Task: estimate the hybrid DFT (HSE06) result for the (001) face of Ag2CuP4O12 (C2/c) (Ag (out of AgPO2) termination above O, O, P, O, PO2 (out of AgPO2), CuO2 and AgPO2, from the bulk band edges).
Answer: E_vac − E_CBM 3.47 eV

Task: estimate the hybrid DFT (HSE06) result for the (100) face of SrYScTe4 (P2/m) (half a plane of Sc termination above Te, from the bulk band edges).
Answer: E_vac − E_CBM 3.21 eV

Task: estimate the r2SCAN+rVV10 result for the (103) surface of Cu(IO3)2 (P21/m) (ending in I over IO3 (out of Cu2I2O6), 2 O, I, O (out of 3 O), Cu2IO3 (out of Cu2I2O6), 2 O, O and I, from the bulk band edges).
Answer: E_vac − E_CBM 3.52 eV

Q: What does DFT (r2SCAN) give for the (010) face of orthorhombic gadolinium aluminate (half a plane of GdO termination above O, from the bulk band edges)?
A: The E_vac − E_CBM is -0.39 eV.

Task: estimate the DFT (r2SCAN) result for the (001) face of ordered Cu2Hg0.6Zn0.4SnS4 (C2) (half a plane of Hg termination above S, Cu, S, Sn, S, Cu, S, Hg, S, Cu, S, Sn and S, from the bulk band edges).
Answer: E_vac − E_CBM 4.89 eV

Q: What does DFT (r2SCAN) give for the (101) face of magnesium pyrosulfate (P-1) (2 O termination above SO2, from the bulk band edges)?
A: The E_vac − E_CBM is 2.67 eV.

Q: What does hybrid DFT (HSE06) give for the (100) face of ordered Mg0.5Zn0.5S (P-4m2) (MgS termination above ZnS, from the bulk band edges)?
A: The E_vac − E_CBM is 2.86 eV.

Q: What does DFT (r2SCAN) give for the (001) face of yavapaiite-type BaSn(PO4)2 (half a plane of Ba termination above O, from the bulk band edges)?
A: The E_vac − E_CBM is -0.38 eV.

Q: What does hybrid DFT (HSE06) give for the (101) face of Tl3BiCl6 (P4_2/m) (half a plane of Tl termination above Cl and Tl, from the bulk band edges)?
A: The E_vac − E_CBM is 3.19 eV.

Task: estimate the hybrid DFT (HSE06) result for the (100) face of TiSnS3 (Pnma) (Sn termination above S, S, Ti and S, from the bulk band edges).
Answer: E_vac − E_CBM 4.06 eV

Task: estimate the hybrid DFT (HSE06) result for the (101) face of KTlBr4 (Pnna) (Br termination above Tl, Br, Br, Br and K, from the bulk band edges).
Answer: E_vac − E_CBM 5.77 eV

Q: What does hybrid DFT (HSE06) give for the (210) face of luzonite-type In0.25Ga0.75P (half a plane of Ga termination above P, from the bulk band edges)?
A: The E_vac − E_CBM is 3.41 eV.